crystal	symmetry	theory	result
monoclinic yttrium rhodium germanide Y₂Rh₂Ge	C2/c	DFT (r2SCAN)	net magnetic moment 0.0 μB per atom
hexagonal lutetium zinc nitride LuZn₃N₃	P6₃/mmc	hybrid DFT (HSE06)	static dielectric constant 20